Relaxed structures from a DFT study of Mg on Si's site at the Si core of the basal 90° Shockley partial in SiC (P63mc)

They can include metastable forms and reference structures, such as a clean host or a free molecule. Learned potentials proposed many of the starting structures, and made any amorphous part.

The defect in the dipole's cell (C448MgSi447, charge -2), relaxed in r2SCAN:
896
Lattice="19.5304 -20.1947 -1.4829 17.7455 20.1947 1.5496 0 0 12.3107" pbc="T T T"
C 7.011 -2.981 -0.083
Si 5.331 -2.255 -0.097
C 19.113 -17.967 -0.006
Si 20.902 -17.347 -0.016
C 20.991 -15.45 0.003
C 15.699 -15.414 0.018
Si 17.467 -14.8 0.012
Si 22.778 -14.829 0.004
C 17.505 -12.902 0.025
C 22.818 -12.923 0.025
Si 15.74 -12.272 0.029
Si 21.043 -12.288 0.025
Si 26.389 -12.315 0.044
C 10.427 -10.413 0.029
C 15.738 -10.389 0.04
C 21.052 -10.392 0.039
C 26.398 -10.4 0.047
Si 13.963 -9.777 0.039
Si 19.272 -9.759 0.042
Si 24.616 -9.752 0.043
C 8.646 -7.953 0.006
Si 10.418 -7.359 0.039
C 31.794 -5.293 0.031
Si 6.932 -4.855 -0.031
C 33.721 -2.817 0.016
Si 31.947 -2.098 0.046
C 13.94 -7.896 0.052
C 19.247 -7.862 0.054
C 24.608 -7.839 0.05
C 29.968 -7.823 0.052
Si 15.695 -7.257 0.057
Si 21.018 -7.232 0.053
Si 26.391 -7.185 0.053
C 10.41 -5.508 0.061
C 15.641 -5.372 0.076
C 20.961 -5.342 0.063
C 26.365 -5.275 0.058
Si 12.136 -4.819 0.08
Si 17.39 -4.726 0.073
Si 22.732 -4.697 0.062
Si 28.158 -4.592 0.065
C 12.082 -2.933 0.124
C 17.274 -2.834 0.088
C 22.611 -2.806 0.069
C 28.111 -2.653 0.087
Si 15.48 -2.218 0.106
Si 20.789 -2.189 0.074
Si 26.191 -2.103 0.078
C 15.254 -0.332 0.132
C 20.565 -0.306 0.079
C 32.277 -0.305 0.135
C 25.818 -0.25 0.065
Si 18.768 0.321 0.09
Si 10.318 -2.409 0.153
Si 13.428 0.279 0.185
Si 28.745 0.591 0.27
C 9.897 -0.575 0.45
C 8.309 -0.56 1.102
Si 7.888 -2.393 1.442
C 2.935 -0.319 1.429
Si 4.758 0.291 1.375
C 4.942 2.182 1.439
Si 6.779 2.766 1.442
Si 18.252 -17.332 1.538
C 23.662 -15.472 1.538
C 18.338 -15.436 1.549
Si 20.114 -14.812 1.546
Si 7.765 -7.354 1.539
C 7.777 -5.497 1.522
C 4.437 -2.877 1.454
Si 2.71 -2.214 1.463
Si 34.659 -2.172 1.549
C 34.906 -0.284 1.546
Si 36.688 0.333 1.536
C 6.824 4.675 1.496
C 12.205 9.779 1.55
Si 10.428 10.444 1.542
C 15.798 12.309 1.537
C 21.099 12.28 1.536
Si 17.581 12.934 1.533
Si 22.87 12.883 1.536
Si 12.232 12.995 1.528
C 17.641 14.824 1.517
C 22.907 14.761 1.515
Si 14.088 15.497 1.516
Si 19.429 15.453 1.509
C 19.553 17.348 1.482
Si 17.804 17.999 1.49
Si 14.842 -14.77 1.557
C 14.863 -12.883 1.567
C 20.155 -12.911 1.562
C 25.491 -12.947 1.576
Si 13.095 -12.265 1.57
Si 18.385 -12.282 1.565
Si 23.713 -12.297 1.568
C 13.09 -10.397 1.577
C 18.39 -10.391 1.578
C 23.724 -10.392 1.58
Si 11.313 -9.807 1.571
Si 16.614 -9.762 1.581
Si 21.941 -9.756 1.58
Si 27.29 -9.748 1.589
C 11.3 -7.943 1.578
C 16.586 -7.871 1.594
C 21.923 -7.854 1.59
C 27.292 -7.825 1.591
Si 13.052 -7.297 1.592
Si 18.35 -7.241 1.595
Si 23.702 -7.213 1.591
Si 29.077 -7.171 1.594
C 13.016 -5.422 1.615
C 18.291 -5.354 1.608
C 23.655 -5.319 1.599
C 29.087 -5.249 1.593
Si 9.54 -4.919 1.601
Si 14.749 -4.751 1.619
Si 20.05 -4.714 1.605
Si 25.436 -4.654 1.6
Si 30.92 -4.653 1.585
C 14.649 -2.857 1.645
C 19.929 -2.822 1.614
C 25.329 -2.764 1.611
C 30.994 -2.772 1.583
Si 18.124 -2.201 1.626
Si 23.482 -2.16 1.609
Si 29.215 -2.056 1.591
C 17.917 -0.316 1.635
C 23.213 -0.284 1.604
C 29.7 -0.215 1.611
Si 21.423 0.333 1.611
Si 31.467 0.377 1.581
Si 26.679 0.534 1.581
C 10.512 2.085 1.645
C 15.94 2.202 1.631
C 21.256 2.226 1.601
C 31.604 2.287 1.572
C 26.443 2.394 1.597
Si 12.305 2.77 1.639
Si 17.706 2.836 1.614
Si 23.004 2.864 1.594
Si 33.369 2.883 1.557
Si 28.183 3.035 1.595
C 12.239 4.673 1.597
C 17.618 4.725 1.592
C 22.93 4.752 1.581
C 28.187 4.884 1.583
Si 8.628 5.287 1.559
Si 14.023 5.333 1.592
Si 19.385 5.362 1.585
Si 24.68 5.41 1.576
Si 29.957 5.467 1.58
C 8.638 7.218 1.553
C 13.993 7.24 1.572
C 19.341 7.255 1.571
C 24.649 7.288 1.57
C 29.956 7.338 1.584
Si 12.205 7.868 1.566
Si 17.561 7.879 1.569
Si 22.876 7.884 1.568
Si 28.182 7.92 1.578
C 17.551 9.77 1.554
C 22.858 9.76 1.558
Si 15.776 10.41 1.551
Si 21.09 10.392 1.553
Si 26.397 10.376 1.566
C 9.556 -3.088 1.664
Si 12.866 -2.26 1.671
Si 16.107 0.309 1.66
C 12.577 -0.376 1.753
Si 10.705 0.185 1.888
Si 7.491 0.206 2.751
C 5.622 -0.361 2.885
Si 6.932 -4.855 3.047
C 7.01 -2.981 2.995
Si 5.331 -2.255 2.981
Si 2.076 0.32 2.98
C 7.688 2.104 2.97
C 2.248 2.213 3
Si 4.057 2.825 2.987
Si 5.932 5.331 3.036
Si 22.067 15.42 3.046
C 16.893 17.364 3.034
C 19.116 -17.967 3.075
Si 20.906 -17.346 3.063
C 20.991 -15.45 3.081
C 15.701 -15.414 3.094
Si 17.469 -14.799 3.091
Si 22.779 -14.828 3.082
C 17.505 -12.902 3.103
C 22.818 -12.922 3.103
Si 15.74 -12.272 3.107
Si 21.043 -12.287 3.103
Si 26.39 -12.315 3.122
C 10.429 -10.412 3.108
C 15.738 -10.39 3.117
C 21.052 -10.391 3.116
C 26.399 -10.4 3.125
Si 13.964 -9.774 3.118
Si 19.272 -9.759 3.119
Si 24.618 -9.749 3.121
C 8.646 -7.953 3.084
C 13.94 -7.895 3.13
C 19.247 -7.862 3.131
C 24.613 -7.834 3.128
C 29.972 -7.83 3.132
Si 10.418 -7.359 3.117
Si 15.695 -7.256 3.135
Si 21.019 -7.231 3.131
Si 26.398 -7.177 3.13
C 10.409 -5.508 3.138
C 20.962 -5.34 3.141
C 26.38 -5.26 3.134
C 31.813 -5.322 3.122
Si 22.733 -4.693 3.14
Si 28.18 -4.569 3.129
C 22.613 -2.802 3.147
C 33.743 -2.811 3.101
C 28.173 -2.6 3.126
Si 26.22 -2.066 3.136
Si 31.976 -2.134 3.108
C 32.291 -0.256 3.12
C 25.843 -0.23 3.139
Si 34.064 0.348 3.089
Si 24.064 0.353 3.142
Si 28.847 0.539 3.148
C 23.874 2.25 3.134
C 34.224 2.245 3.097
C 29.038 2.413 3.114
Si 9.546 2.692 3.136
Si 20.367 2.846 3.14
Si 25.586 2.952 3.133
Si 30.788 2.952 3.103
C 9.53 4.626 3.115
C 14.938 4.71 3.136
C 20.281 4.734 3.125
C 25.552 4.824 3.122
C 30.825 4.835 3.112
Si 11.322 5.298 3.127
Si 16.714 5.353 3.128
Si 22.041 5.373 3.12
Si 27.306 5.468 3.117
C 11.312 7.221 3.107
C 16.673 7.252 3.111
C 22 7.261 3.109
C 27.295 7.332 3.116
Si 9.532 7.867 3.092
Si 14.886 7.875 3.108
Si 20.224 7.879 3.107
Si 25.522 7.905 3.11
C 9.537 9.788 3.082
C 14.881 9.774 3.092
C 20.208 9.764 3.094
C 25.51 9.77 3.104
Si 13.103 10.424 3.085
Si 18.438 10.403 3.09
Si 23.738 10.381 3.096
C 13.121 12.336 3.07
C 18.456 12.298 3.074
C 23.737 12.256 3.08
Si 20.232 12.917 3.071
Si 14.916 12.951 3.072
C 14.97 14.841 3.058
C 20.287 14.805 3.052
Si 16.771 15.471 3.052
C 15.641 -5.372 3.153
Si 12.136 -4.819 3.158
Si 17.389 -4.726 3.151
C 12.081 -2.933 3.201
C 17.273 -2.834 3.165
Si 10.318 -2.409 3.231
Si 15.48 -2.218 3.184
Si 20.793 -2.188 3.152
C 15.254 -0.333 3.209
C 20.578 -0.305 3.156
Si 18.775 0.321 3.167
C 13.247 2.171 3.189
C 18.609 2.214 3.153
Si 15.022 2.819 3.167
Si 13.428 0.279 3.263
C 9.896 -0.575 3.528
C 8.309 -0.56 4.18
C 4.437 -2.878 4.532
Si 7.888 -2.393 4.52
Si 2.71 -2.214 4.542
C 2.938 -0.319 4.509
Si 4.759 0.291 4.454
C 4.943 2.182 4.517
Si 6.779 2.767 4.52
Si 18.251 -17.333 4.618
C 23.662 -15.472 4.616
C 18.337 -15.437 4.627
Si 14.84 -14.772 4.635
Si 20.113 -14.813 4.624
C 14.862 -12.884 4.643
C 20.155 -12.912 4.639
Si 13.095 -12.266 4.644
Si 18.385 -12.282 4.644
Si 23.713 -12.296 4.646
Si 11.313 -9.807 4.65
Si 7.764 -7.354 4.617
C 7.777 -5.497 4.6
C 31.014 -2.765 4.649
Si 34.672 -2.178 4.639
Si 29.233 -2.034 4.646
C 34.909 -0.289 4.631
C 29.739 -0.199 4.614
Si 36.696 0.333 4.618
Si 31.474 0.393 4.629
C 31.609 2.291 4.641
Si 33.375 2.886 4.637
Si 28.183 3.024 4.645
C 6.824 4.675 4.573
C 28.188 4.88 4.65
Si 8.629 5.287 4.637
Si 29.958 5.457 4.648
C 8.638 7.218 4.631
C 13.994 7.24 4.65
C 19.342 7.255 4.648
Si 12.206 7.867 4.643
Si 17.562 7.879 4.647
Si 22.873 7.888 4.647
C 12.207 9.779 4.627
C 17.551 9.77 4.632
C 22.856 9.762 4.636
Si 10.429 10.44 4.621
Si 15.776 10.41 4.629
Si 21.089 10.394 4.631
Si 26.397 10.376 4.644
C 15.797 12.31 4.614
C 21.098 12.281 4.614
Si 17.581 12.934 4.61
Si 22.869 12.884 4.614
Si 12.241 12.979 4.613
C 17.641 14.824 4.594
C 22.906 14.761 4.593
Si 14.097 15.492 4.597
Si 19.43 15.452 4.587
C 19.555 17.348 4.56
Si 17.807 17.998 4.568
C 18.021 19.893 4.555
C 25.491 -12.947 4.654
C 13.09 -10.397 4.653
C 18.389 -10.391 4.655
C 23.725 -10.391 4.656
Si 16.614 -9.762 4.658
Si 21.942 -9.755 4.657
Si 27.291 -9.747 4.666
C 11.3 -7.943 4.657
C 16.586 -7.871 4.671
C 21.925 -7.852 4.667
C 27.295 -7.822 4.668
Si 13.052 -7.297 4.671
Si 18.35 -7.241 4.672
Si 23.705 -7.209 4.668
Si 29.08 -7.168 4.668
C 13.016 -5.422 4.693
C 18.29 -5.354 4.686
C 23.661 -5.312 4.674
C 29.093 -5.24 4.664
Si 9.54 -4.919 4.679
Si 14.749 -4.751 4.697
Si 20.05 -4.713 4.682
Si 30.929 -4.655 4.66
Si 25.444 -4.641 4.673
C 9.556 -3.088 4.742
C 14.648 -2.858 4.722
C 19.928 -2.822 4.69
C 25.35 -2.747 4.678
Si 12.866 -2.26 4.749
Si 18.124 -2.201 4.702
Si 23.494 -2.155 4.681
C 17.919 -0.316 4.71
C 23.227 -0.28 4.689
Si 16.108 0.309 4.736
Si 21.432 0.335 4.692
Si 26.732 0.52 4.695
C 10.511 2.085 4.722
C 15.941 2.202 4.709
C 21.254 2.226 4.681
C 26.449 2.383 4.665
Si 12.305 2.77 4.716
Si 17.707 2.836 4.691
Si 23 2.865 4.672
C 12.239 4.673 4.674
C 17.619 4.725 4.67
C 22.927 4.754 4.661
Si 14.023 5.333 4.67
Si 19.387 5.361 4.663
Si 24.672 5.423 4.656
C 24.644 7.297 4.651
C 29.958 7.331 4.655
Si 28.183 7.922 4.654
C 12.576 -0.377 4.83
Si 10.705 0.185 4.965
Si 7.491 0.206 5.829
C 5.622 -0.361 5.964
C 7.688 2.104 6.048
Si 20.901 -17.347 6.142
Si 6.932 -4.855 6.125
C 7.011 -2.981 6.073
Si 5.331 -2.255 6.059
C 32.279 -0.256 6.148
Si 2.076 0.32 6.06
Si 28.855 0.539 6.059
C 2.248 2.213 6.08
Si 4.057 2.825 6.066
Si 5.932 5.331 6.114
Si 20.231 12.917 6.15
C 14.974 14.842 6.14
C 20.287 14.806 6.13
Si 22.066 15.42 6.124
Si 16.775 15.469 6.133
C 16.9 17.363 6.115
C 19.111 -17.967 6.154
C 20.99 -15.451 6.159
C 15.697 -15.416 6.171
Si 17.466 -14.801 6.17
Si 22.778 -14.829 6.159
C 17.504 -12.902 6.181
C 22.818 -12.923 6.18
Si 15.739 -12.273 6.184
Si 21.043 -12.288 6.181
Si 26.39 -12.315 6.199
C 10.427 -10.414 6.186
C 15.738 -10.39 6.194
C 21.052 -10.391 6.193
C 26.398 -10.4 6.202
Si 13.963 -9.777 6.196
Si 19.272 -9.758 6.196
Si 24.618 -9.749 6.198
C 8.646 -7.953 6.161
C 13.939 -7.896 6.208
C 19.248 -7.862 6.208
C 24.612 -7.834 6.205
C 29.972 -7.829 6.208
Si 10.418 -7.359 6.194
Si 15.694 -7.257 6.213
Si 21.019 -7.231 6.208
Si 26.398 -7.177 6.206
C 10.409 -5.508 6.216
C 15.641 -5.372 6.231
C 20.962 -5.34 6.217
C 26.38 -5.261 6.207
C 31.812 -5.321 6.2
Si 12.136 -4.819 6.235
Si 17.389 -4.726 6.228
Si 22.733 -4.693 6.214
Si 28.18 -4.571 6.198
C 17.273 -2.834 6.242
C 22.611 -2.802 6.217
C 33.74 -2.81 6.184
C 28.171 -2.603 6.184
Si 20.791 -2.188 6.226
Si 26.223 -2.068 6.215
Si 31.972 -2.134 6.183
C 20.575 -0.305 6.23
C 25.851 -0.224 6.25
Si 18.773 0.321 6.244
Si 34.057 0.348 6.173
Si 24.064 0.357 6.233
C 18.609 2.214 6.232
C 34.221 2.245 6.173
C 23.873 2.252 6.212
C 29.028 2.406 6.176
Si 9.546 2.692 6.214
Si 15.022 2.819 6.245
Si 20.366 2.847 6.22
Si 30.784 2.949 6.181
Si 25.584 2.955 6.196
C 9.531 4.626 6.193
C 14.938 4.71 6.213
C 20.281 4.734 6.204
C 25.552 4.826 6.194
C 30.821 4.831 6.182
Si 11.323 5.298 6.205
Si 16.714 5.353 6.206
Si 22.041 5.373 6.199
Si 27.307 5.466 6.187
C 11.313 7.221 6.184
C 16.673 7.251 6.188
C 21.999 7.262 6.188
C 27.296 7.33 6.191
Si 9.532 7.867 6.17
Si 14.887 7.874 6.186
Si 20.224 7.879 6.185
Si 25.522 7.905 6.19
C 9.537 9.786 6.16
C 14.883 9.772 6.17
C 20.208 9.764 6.172
C 25.51 9.77 6.183
Si 13.105 10.42 6.166
Si 18.438 10.403 6.169
Si 23.738 10.381 6.174
C 13.126 12.327 6.154
C 18.455 12.298 6.153
C 23.737 12.256 6.158
Si 14.917 12.95 6.152
C 12.081 -2.933 6.279
Si 10.318 -2.409 6.308
Si 15.48 -2.218 6.261
C 15.254 -0.333 6.286
Si 13.428 0.279 6.34
C 13.247 2.171 6.266
C 9.897 -0.575 6.605
C 8.309 -0.56 7.258
Si 4.758 0.291 7.533
C 4.437 -2.878 7.611
Si 7.888 -2.393 7.598
Si 2.711 -2.214 7.621
C 2.936 -0.319 7.589
C 29.661 -0.212 7.635
C 4.942 2.182 7.595
Si 6.779 2.766 7.598
C 19.555 17.348 7.64
C 18.02 19.893 7.637
Si 18.235 -17.336 7.696
C 23.661 -15.473 7.694
C 18.335 -15.437 7.705
Si 14.837 -14.771 7.714
Si 20.111 -14.814 7.701
C 14.861 -12.882 7.72
C 20.155 -12.912 7.716
C 25.49 -12.947 7.731
Si 13.093 -12.272 7.722
Si 18.386 -12.279 7.721
Si 23.713 -12.297 7.723
C 13.088 -10.401 7.731
C 18.39 -10.389 7.732
C 23.724 -10.393 7.733
Si 11.313 -9.808 7.727
Si 16.613 -9.762 7.736
Si 21.94 -9.757 7.734
Si 27.29 -9.748 7.744
C 11.3 -7.944 7.734
C 16.586 -7.871 7.749
C 21.923 -7.854 7.745
C 27.292 -7.825 7.744
Si 7.765 -7.354 7.694
Si 13.052 -7.298 7.748
Si 18.35 -7.242 7.75
Si 23.701 -7.213 7.745
Si 29.076 -7.171 7.743
C 7.777 -5.497 7.678
C 23.654 -5.319 7.75
C 29.086 -5.25 7.736
Si 25.435 -4.655 7.744
Si 30.918 -4.653 7.735
C 25.327 -2.763 7.74
C 30.988 -2.771 7.717
Si 34.656 -2.171 7.728
Si 29.207 -2.06 7.708
C 34.899 -0.283 7.714
Si 36.684 0.333 7.698
Si 31.447 0.378 7.683
C 31.598 2.285 7.709
C 26.433 2.398 7.737
Si 33.364 2.881 7.717
Si 28.179 3.028 7.706
C 6.824 4.675 7.651
C 17.618 4.725 7.747
C 22.929 4.753 7.741
C 28.185 4.878 7.719
Si 8.629 5.287 7.715
Si 14.023 5.333 7.748
Si 19.385 5.362 7.741
Si 24.679 5.411 7.739
Si 29.955 5.465 7.719
C 8.638 7.218 7.708
C 13.994 7.24 7.727
C 19.342 7.255 7.726
C 24.649 7.289 7.732
C 29.955 7.336 7.726
Si 12.206 7.867 7.722
Si 17.561 7.879 7.725
Si 22.876 7.884 7.726
Si 28.182 7.92 7.731
C 12.207 9.779 7.707
C 17.55 9.77 7.71
C 22.858 9.76 7.714
Si 10.429 10.44 7.698
Si 15.775 10.41 7.707
Si 21.09 10.392 7.708
Si 26.397 10.376 7.722
C 15.797 12.31 7.694
C 21.098 12.28 7.692
Si 17.581 12.934 7.69
Si 22.87 12.883 7.692
Si 12.24 12.979 7.692
C 17.641 14.824 7.675
C 22.907 14.761 7.671
Si 14.096 15.493 7.679
Si 19.43 15.452 7.666
Si 17.807 17.999 7.652
C 13.016 -5.422 7.77
C 18.29 -5.354 7.763
Si 9.54 -4.919 7.756
Si 14.749 -4.751 7.774
Si 20.05 -4.714 7.759
C 9.556 -3.088 7.819
C 14.649 -2.858 7.8
C 19.929 -2.822 7.767
Si 12.866 -2.26 7.827
Si 18.124 -2.201 7.779
Si 23.478 -2.16 7.753
C 17.916 -0.316 7.787
C 23.208 -0.284 7.767
Si 16.107 0.309 7.813
Si 21.419 0.333 7.769
Si 26.625 0.54 7.828
C 10.512 2.085 7.8
C 15.94 2.202 7.786
C 21.255 2.226 7.76
Si 12.306 2.77 7.794
Si 17.706 2.836 7.769
Si 23.002 2.866 7.752
C 12.239 4.673 7.752
C 12.577 -0.376 7.908
Si 10.705 0.185 8.043
Si 7.491 0.206 8.907
C 5.622 -0.362 9.041
Si 28.726 0.583 9.009
Si 5.332 -2.255 9.136
C 32.257 -0.304 9.131
Si 2.07 0.32 9.139
C 7.688 2.104 9.126
Si 4.056 2.824 9.143
C 19.105 -17.969 9.229
Si 20.897 -17.348 9.218
C 20.988 -15.451 9.236
C 15.712 -15.391 9.25
Si 17.469 -14.79 9.247
Si 22.777 -14.829 9.236
C 8.646 -7.954 9.239
Si 6.932 -4.855 9.202
C 7.011 -2.981 9.15
C 28.108 -2.653 9.23
Si 31.941 -2.099 9.246
Si 33.985 0.344 9.249
C 2.246 2.212 9.157
C 29.024 2.399 9.237
C 30.81 4.847 9.243
Si 5.931 5.331 9.192
Si 9.532 7.867 9.248
C 9.537 9.788 9.237
C 14.881 9.774 9.249
C 20.208 9.764 9.25
Si 13.103 10.425 9.246
Si 18.438 10.403 9.246
C 13.121 12.336 9.238
C 18.456 12.298 9.231
C 23.738 12.255 9.235
Si 20.232 12.917 9.227
Si 14.915 12.952 9.232
C 14.969 14.842 9.221
C 20.287 14.805 9.208
Si 22.067 15.42 9.202
Si 16.77 15.471 9.213
C 16.891 17.365 9.196
C 17.51 -12.894 9.258
C 22.817 -12.923 9.257
Si 15.74 -12.273 9.262
Si 21.042 -12.288 9.258
Si 26.389 -12.315 9.277
C 10.429 -10.417 9.263
C 15.738 -10.39 9.272
C 21.052 -10.392 9.271
C 26.398 -10.4 9.28
Si 13.963 -9.778 9.273
Si 19.271 -9.759 9.274
Si 24.616 -9.752 9.276
C 13.939 -7.897 9.285
C 19.247 -7.862 9.286
C 24.607 -7.839 9.283
C 29.967 -7.823 9.288
Si 10.418 -7.359 9.272
Si 15.694 -7.257 9.29
Si 21.018 -7.232 9.286
Si 26.391 -7.185 9.283
C 10.41 -5.508 9.294
C 15.641 -5.372 9.308
C 20.961 -5.342 9.295
C 26.365 -5.275 9.283
C 31.793 -5.292 9.29
Si 12.136 -4.819 9.313
Si 17.389 -4.726 9.306
Si 22.732 -4.697 9.292
Si 28.157 -4.593 9.264
C 17.274 -2.834 9.32
C 22.61 -2.805 9.296
C 33.718 -2.815 9.269
Si 15.48 -2.218 9.339
Si 20.789 -2.188 9.305
Si 26.187 -2.106 9.273
C 20.565 -0.306 9.308
C 25.796 -0.252 9.322
Si 18.768 0.321 9.321
Si 24.028 0.354 9.313
C 13.247 2.171 9.344
C 18.607 2.214 9.309
C 23.878 2.25 9.296
C 34.204 2.246 9.254
Si 9.546 2.692 9.292
Si 15.022 2.819 9.322
Si 20.364 2.847 9.297
Si 25.601 2.933 9.291
Si 30.795 2.96 9.265
C 9.531 4.626 9.271
C 14.938 4.71 9.291
C 20.28 4.734 9.281
C 25.56 4.807 9.285
Si 11.322 5.298 9.283
Si 16.713 5.353 9.283
Si 22.04 5.373 9.277
Si 27.316 5.45 9.271
C 11.312 7.221 9.262
C 16.672 7.252 9.266
C 21.999 7.261 9.266
C 27.3 7.318 9.271
Si 14.886 7.875 9.264
Si 20.224 7.879 9.263
Si 25.526 7.901 9.268
C 25.512 9.767 9.261
Si 23.739 10.379 9.251
C 12.082 -2.933 9.357
Si 10.318 -2.409 9.386
C 15.254 -0.332 9.364
Si 13.428 0.279 9.418
C 9.897 -0.575 9.683
C 8.31 -0.56 10.335
Si 4.758 0.291 10.609
C 4.437 -2.878 10.688
Si 7.888 -2.393 10.675
Si 2.71 -2.214 10.697
C 2.936 -0.319 10.664
C 4.942 2.182 10.672
Si 6.779 2.766 10.675
C 6.823 4.675 10.729
C 22.907 14.76 10.748
Si 19.43 15.453 10.743
C 19.553 17.348 10.717
Si 17.804 17.999 10.728
C 18.011 19.893 10.716
Si 18.237 -17.336 10.77
C 23.661 -15.473 10.771
C 18.336 -15.436 10.782
Si 14.839 -14.769 10.79
Si 20.111 -14.814 10.779
C 14.862 -12.88 10.801
C 20.156 -12.912 10.795
C 25.49 -12.948 10.809
Si 13.094 -12.271 10.802
Si 18.387 -12.279 10.799
Si 23.713 -12.298 10.801
C 13.089 -10.4 10.809
C 18.39 -10.389 10.812
C 23.723 -10.394 10.812
Si 11.313 -9.808 10.804
Si 16.614 -9.762 10.813
Si 21.94 -9.757 10.812
Si 27.289 -9.748 10.822
C 11.3 -7.944 10.811
C 16.586 -7.871 10.827
C 21.922 -7.855 10.823
C 27.29 -7.824 10.823
Si 7.765 -7.354 10.772
Si 13.052 -7.298 10.825
Si 18.349 -7.242 10.828
Si 23.7 -7.215 10.823
Si 29.072 -7.163 10.824
C 7.778 -5.497 10.755
C 13.016 -5.422 10.848
C 18.29 -5.354 10.841
C 23.653 -5.32 10.83
C 29.067 -5.232 10.82
Si 9.54 -4.919 10.834
Si 20.05 -4.714 10.838
Si 25.435 -4.66 10.828
Si 30.877 -4.59 10.816
C 19.928 -2.822 10.846
C 25.333 -2.766 10.832
C 30.889 -2.637 10.806
Si 23.475 -2.164 10.838
Si 34.65 -2.176 10.794
Si 28.957 -2.044 10.811
C 23.189 -0.289 10.844
C 34.868 -0.288 10.782
C 28.596 -0.165 10.797
Si 21.408 0.332 10.847
Si 36.665 0.333 10.771
Si 26.647 0.398 10.841
Mg 31.202 0.387 10.798
C 21.252 2.226 10.837
C 26.49 2.29 10.821
C 31.594 2.448 10.798
Si 17.705 2.836 10.847
Si 22.999 2.866 10.83
Si 33.341 2.903 10.793
Si 28.205 2.981 10.807
C 12.239 4.673 10.83
C 17.617 4.725 10.825
C 22.928 4.753 10.817
C 28.192 4.844 10.806
Si 8.628 5.287 10.792
Si 14.023 5.333 10.825
Si 19.385 5.362 10.818
Si 24.677 5.414 10.814
Si 29.962 5.445 10.805
C 8.638 7.218 10.786
C 13.993 7.24 10.805
C 19.341 7.255 10.804
C 24.647 7.29 10.807
C 29.956 7.323 10.811
Si 12.205 7.868 10.799
Si 17.561 7.879 10.802
Si 22.875 7.885 10.803
Si 28.185 7.915 10.81
C 12.205 9.78 10.785
C 17.551 9.77 10.788
C 22.858 9.76 10.792
Si 10.428 10.444 10.777
Si 15.776 10.41 10.785
Si 21.09 10.392 10.786
Si 26.398 10.375 10.799
C 15.798 12.309 10.771
C 21.099 12.28 10.769
Si 17.581 12.934 10.767
Si 22.87 12.883 10.77
Si 12.232 12.996 10.777
C 17.641 14.824 10.752
Si 14.087 15.499 10.761
Si 14.75 -4.751 10.852
C 9.556 -3.088 10.897
C 14.649 -2.857 10.878
Si 12.866 -2.26 10.904
Si 18.124 -2.201 10.858
C 17.915 -0.316 10.866
Si 16.106 0.309 10.892
C 10.512 2.085 10.878
C 15.939 2.202 10.864
Si 12.305 2.77 10.871
C 12.577 -0.376 10.985
Si 10.705 0.185 11.12
Si 7.491 0.206 11.984
C 5.622 -0.362 12.118
Si 2.07 0.32 12.211
C 7.688 2.104 12.203
C 2.246 2.212 12.232
Si 4.056 2.824 12.22
Si 33.996 0.344 12.324
C 34.208 2.246 12.326
Si 30.799 2.964 12.333
C 9.53 4.626 12.349
C 25.562 4.804 12.342
Si 5.931 5.331 12.269
Si 27.316 5.451 12.345
C 11.312 7.221 12.34
C 16.672 7.252 12.344
C 21.999 7.261 12.343
C 27.3 7.319 12.346
Si 9.532 7.867 12.325
Si 14.886 7.876 12.341
Si 20.224 7.879 12.34
Si 25.526 7.902 12.343
C 9.536 9.788 12.315
C 14.881 9.774 12.326
C 20.208 9.764 12.327
C 25.512 9.767 12.338
Si 13.102 10.424 12.321
Si 18.439 10.403 12.324
Si 23.74 10.379 12.329
C 13.122 12.334 12.309
C 18.456 12.298 12.308
C 23.738 12.255 12.313
Si 20.232 12.917 12.305
Si 14.916 12.95 12.307
C 14.97 14.837 12.294
C 20.287 14.805 12.285
Si 22.067 15.42 12.279
Si 16.769 15.471 12.288
C 16.889 17.366 12.27
Si 24.043 0.352 12.372
C 13.247 2.171 12.422
C 18.607 2.214 12.387
C 23.882 2.248 12.362
C 29.03 2.41 12.369
Si 9.546 2.692 12.369
Si 15.022 2.819 12.4
Si 20.364 2.847 12.375
Si 25.606 2.927 12.356
C 14.938 4.71 12.369
C 20.28 4.734 12.359
C 30.812 4.851 12.363
Si 11.322 5.298 12.36
Si 16.713 5.353 12.361
Si 22.04 5.373 12.354
C 18.011 19.893 13.784
